First-principles data

Crystal, Case, Functional, Remark, Result
wurtzite GaN with Zn on 16.7% of the cation sites and Si on 16.7% of the cation sites, "stress-free, one quasi-random Ga32Zn8Si8N48 cell, single domain", r2SCAN+rVV10, not checked against measurements, piezoelectric modulus e33 0.74 C/m²; piezoelectric modulus e31 -0.42 C/m²; piezoelectric modulus e15 -0.30 C/m²; effective e31 of a clamped film -0.61 C/m²
wurtzite ZnO with 25% Cd on the cation sublattice, "(0001) growth plane, +2% biaxial strain, one quasi-random Zn36Cd12O48 simulation cell, free of domain walls", DFT (LDA), "not checked against measurements; the gap is narrow, which makes responses unsure", piezoelectric modulus e33 1.76 C/m²; piezoelectric modulus e31 -0.54 C/m²; piezoelectric modulus e15 -0.47 C/m²; effective e31 of a clamped film -1.75 C/m²
wurtzite GaN co-doped with Mg (16.7% of cation sites) and Zr (16.7% of cation sites), "(0001) growth plane, 0% biaxial strain, one quasi-random Ga32Mg8Zr8N48 simulation cell, free of domain walls", DFT (r2SCAN), not checked against measurements, piezoelectric modulus e33 1.71 C/m²; piezoelectric modulus e31 -0.49 C/m²; piezoelectric modulus e15 -0.26 C/m²; effective e31 of a clamped film -1.24 C/m²
polar orthorhombic (Pca21) HfO2 with Ti on 6.25% of the cation sites, "(001) film at -1% biaxial strain, one quasi-random Hf30Ti2O64 cell, single domain, axis 1 the long one and 3 along the polarization as counted from fluorite", DFT (r2SCAN), not checked against measurements, piezoelectric modulus e33 -1.09 C/m²; piezoelectric modulus e31 -1.91 C/m²; piezoelectric modulus e32 -1.68 C/m²; piezoelectric modulus e15 -0.30 C/m²; piezoelectric modulus e24 0.73 C/m²
"vacancy-compensated Ca-doped Pca2₁ HfO2, Ca on 6.25% of cation sites and vacancies on 3.12% of O sites", "zero stress, single Hf30Ca2O62 SQS, single domain, axis 1 ∥ long axis, axis 3 ∥ P (fluorite reference)", DFT (LDA), not checked against measurements, piezoelectric modulus e33 -1.24 C/m²; piezoelectric modulus e31 -0.81 C/m²; piezoelectric modulus e32 -1.33 C/m²; piezoelectric modulus e15 -0.09 C/m²; piezoelectric modulus e24 0.60 C/m²
"carbon-doped ZrO2 in the polar Pca2_1 phase, C on 6.25% of cation sites", "zero stress, single Zr30C2O64 SQS, single domain, axis 1 ∥ long axis, axis 3 ∥ P (fluorite reference)", DFT (r2SCAN), not checked against measurements, piezoelectric modulus e33 -0.75 C/m²; piezoelectric modulus e31 -1.54 C/m²; piezoelectric modulus e32 -1.37 C/m²; piezoelectric modulus e15 -0.24 C/m²; piezoelectric modulus e24 0.56 C/m²
wurtzite GaN with Ca on 16.7% of the cation sites and Hf on 16.7% of the cation sites, "(0001) film at 0% biaxial strain, one quasi-random Ga32Ca8Hf8N48 cell, single domain", r2SCAN+rVV10, not checked against measurements, piezoelectric modulus e33 1.42 C/m²; piezoelectric modulus e31 -0.59 C/m²; piezoelectric modulus e15 -0.30 C/m²; effective e31 of a clamped film -1.31 C/m²
polar orthorhombic (Pca21) HfO2 with Si on 3.12% of the cation sites and Sn on 3.12% of the cation sites, "stress-free, one quasi-random Hf30SiSnO64 cell, single domain, axis 1 the long one and 3 along the polarization as counted from fluorite", r2SCAN+rVV10, not checked against measurements, piezoelectric modulus e33 -1.74 C/m²; piezoelectric modulus e31 -2.41 C/m²; piezoelectric modulus e32 -1.65 C/m²; piezoelectric modulus e15 -0.47 C/m²; piezoelectric modulus e24 0.91 C/m²
wurtzite GaN with 16.7% La on the cation sublattice, "(0001) growth plane, 0% biaxial strain, one quasi-random Ga40La8N48 simulation cell, free of domain walls", DFT-PBEsol, not checked against measurements, piezoelectric modulus e33 0.97 C/m²; piezoelectric modulus e31 -0.55 C/m²; piezoelectric modulus e15 -0.45 C/m²; effective e31 of a clamped film -0.91 C/m²
wurtzite AlN with 8.33% La on the cation sublattice, "(0001) growth plane, +3% biaxial strain, one quasi-random Al44La4N48 simulation cell, free of domain walls", DFT-PBEsol, not checked against measurements, piezoelectric modulus e33 2.34 C/m²; piezoelectric modulus e31 -0.50 C/m²; piezoelectric modulus e15 -0.25 C/m²; effective e31 of a clamped film -1.51 C/m²
wurtzite AlN with Gd on 16.7% of the cation sites, "(0001) film at +1% biaxial strain, one quasi-random Al40Gd8N48 cell, single domain", r2SCAN+rVV10, not checked against measurements, piezoelectric modulus e33 1.77 C/m²; piezoelectric modulus e31 -0.64 C/m²; piezoelectric modulus e15 -0.34 C/m²; effective e31 of a clamped film -1.34 C/m²
wurtzite AlN with 41.7% Lu on the cation sublattice, "no applied stress, one SQS realization with cell contents Al28Lu20N48, uniformly poled (one domain)", r2SCAN+rVV10, not checked against measurements, piezoelectric modulus e33 2.30 C/m²; piezoelectric modulus e31 -0.73 C/m²; piezoelectric modulus e15 -0.29 C/m²; effective e31 of a clamped film -2.24 C/m²
wurtzite AlN co-doped with B (12.5% of cation sites) and La (12.5% of cation sites), "no applied stress, one SQS realization with cell contents Al36B6La6N48, uniformly poled (one domain)", hybrid DFT (HSE06), not checked against measurements, piezoelectric modulus e33 1.64 C/m²; piezoelectric modulus e31 -0.23 C/m²; piezoelectric modulus e15 -0.67 C/m²; effective e31 of a clamped film -0.86 C/m²
"polar orthorhombic HfO2 doped with 12.5% Ce (cation-site basis), dopant-ordered by filling adjacent cation planes perpendicular to the Pca2_1 c axis in turn", "zero stress, Hf28Ce4O64 supercell, single domain, axis 1 ∥ long axis, axis 3 ∥ P (fluorite reference)", DFT (r2SCAN), not checked against measurements, piezoelectric modulus e33 -1.38 C/m²; piezoelectric modulus e31 -1.78 C/m²; piezoelectric modulus e32 -1.55 C/m²; piezoelectric modulus e15 -0.22 C/m²; piezoelectric modulus e24 0.58 C/m²
B4 Al0.67Sc0.33N with 2.08% P occupancy of the anion site, "no applied stress, one SQS realization with cell contents Al32Sc16PN47, uniformly poled (one domain)", r2SCAN+rVV10, not checked against measurements, piezoelectric modulus e33 2.45 C/m²; piezoelectric modulus e31 -0.71 C/m²; piezoelectric modulus e15 -0.24 C/m²; effective e31 of a clamped film -2.18 C/m²
Pca2₁ HfO2, "(101) film, equibiaxial strain -1%, single domain, long axis labelled 1, polarization axis labelled 3 with its sense taken from the fluorite parent", DFT (r2SCAN), not checked against measurements, piezoelectric modulus e33 -1.36 C/m²; piezoelectric modulus e31 -1.69 C/m²; piezoelectric modulus e32 -1.56 C/m²; piezoelectric modulus e15 -0.27 C/m²; piezoelectric modulus e24 0.63 C/m²